Calculated properties

formula; case; functional; remark; result
a-HfO2 (6.7 OH/nm²); "reaction [C4H10O3Si]H* + Hf(NMe2)4 → [C4H10O3Si]Hf(NMe2)3* + HNMe2 (Hf(NMe2)4 = tetrakis(dimethylamido)hafnium) at a full inhibitor layer of butyltrihydroxysilane (bound by Si(nBu)(OH)3 + OH* → SiC4H11O3* + H2O; 4.2 per nm²), less one molecule per cell,, 1.19 nm² periodic slab, gas held at 10 Pa"; transition-state theory on rev-vdW-DF2//r2SCAN+rVV10; "not checked against measurements; one patch of a glass that a learned potential made; the reference layer relaxed to a lower form; with estimated vibrations"; "log10(net TOF / s⁻¹) at 150 °C, without competing reactions 2.5; log10(net TOF / s⁻¹) at 250 °C, without competing reactions 1.1; log10(net TOF / s⁻¹) at 350 °C, without competing reactions 0.1"
bare W(110) surface; "reaction [C4H9S]* + Mo(NMe2)4 → NMe2* + [C4H9S]Mo(NMe2)3 (Mo(NMe2)4 = tetrakis(dimethylamido)molybdenum) at a full inhibitor layer of butanethiol (bound by BuSH → C4H9S* + ½ H2; 6.1 per nm²), 1.48 nm² surface unit cell"; r2SCAN+rVV10; "not checked against measurements; a structure isn't fully relaxed; an inhibitor lifts off the surface, over an unknown barrier; from a constrained structure, not a true saddle; its electronic state is in doubt"; "transition-state level, with the zero of energy at the separated reactants 7.54 eV; activation energy from the adsorbed state 8.00 eV"
clean TiN (100) facet; "reaction MoCl5 → MoCl4* + Cl* at a full inhibitor layer of methanesulfonic acid (bound by MeSO3H → CH3SO3* + ½ H2; 5.6 per nm²), less one molecule per cell,, 1.78 nm² periodic slab, gas held at 10 Pa"; transition-state theory on r2SCAN+rVV10; "not checked against measurements; each molecule is taken to wait as the bound ion; from a constrained structure, not a true saddle; the adsorbed precursor is ionized, so this holds only at about one per cell; the product can fall back, so it assumes a further step that takes 1 s; with estimated vibrations"; "log10(net TOF / s⁻¹) at 250 °C, without competing reactions 0.8; log10(net TOF / s⁻¹) at 400 °C, without competing reactions -1.6; log10(net TOF / s⁻¹) at 550 °C, without competing reactions -4.0"
bare Cu(100) surface; "reaction Ru(EtCp)2 → C14H17Ru* + H* (by C-H scission; Ru(EtCp)2 = bis(ethylcyclopentadienyl)ruthenium) at a full inhibitor layer of (dimethylamino)trimethylsilane (bound by SiMe3(NMe2) → SiC5H14N* + ½ H2; 2.0 per nm²), less one molecule per cell,, 1.01 nm² surface unit cell"; optB88-vdW//r2SCAN+rVV10; not checked against measurements; "transition-state level, with the zero of energy at the separated reactants 0.10 eV; transition-state energy difference between the inhibited and uninhibited surfaces (inhibited − uninhibited, each at its best site) -0.03 eV; E(adsorbed products) − E(separated reactants) -0.54 eV"
amorphous Al2O3 with 7.2 OH per nm²; "reaction [C8H17O3P]H* + MoO2Cl2 → [C8H17O3P]MoO2Cl* + HCl at a full inhibitor layer of octylphosphonic acid (bound by OctPO3H2 → OctPO3H2*; 4.5 per nm²), less one molecule per cell,, 1.11 nm² cell, gas at 10 Pa"; transition-state theory on ωB97M-V//r2SCAN+rVV10; "not checked against measurements; from a constrained structure, not a true saddle; one patch of a glass that a learned potential made; the products lie above the transition state; the reference layer relaxed to a lower form; the slab has a lower form; with estimated vibrations"; "Arrhenius activation energy for reaction from the adsorbed state (400 °C) 0.62 eV; log10 of the rate constant from the adsorbed state in s⁻¹ at 400 °C 8.6; log10 of the reaction probability at 400 °C -1.7"
methylated amorphous SiO2 (a model of SiOCH), with 2.8 Si-CH3 and 1.4 OH per nm², carrying the product of O-H* + Mo(cht)(CO)3 → O-Mo(CO)3(cht·H)*; reaction Mo(CO)3(cht·H)* + H2 → Mo(CO)2(cht·H)(H2)* + CO, 1.45 nm² cell; ωB97M-V//r2SCAN+rVV10; "not checked against measurements; an unconfirmed saddle; one patch of a glass that a learned potential made; the ligand could probably leave far faster unaided; the precursor's own reaction is doubtful; the slab may have a lower form"; "activation energy from the adsorbed state 0.67 eV; transition-state level, with the zero of energy at the separated reactants 0.58 eV"
bare Ru(0001); "tricarbonyl(trimethylenemethane)ruthenium adsorbed on a full inhibitor layer of butyltrihydroxysilane (bound by Si(nBu)(OH)3 → SiC4H11O3* + ½ H2; 5.1 per nm²), less one molecule per cell,, 1.57 nm² cell"; transition-state theory on optB88-vdW//r2SCAN+rVV10; "not checked against measurements; the reference layer relaxed to a lower form; with estimated vibrations"; "log10 of the rate constant for non-dissociative desorption in s⁻¹ at 150 °C 10.5; log10 of the rate constant for non-dissociative desorption in s⁻¹ at 250 °C 11.9; log10 of the rate constant for non-dissociative desorption in s⁻¹ at 350 °C 12.8"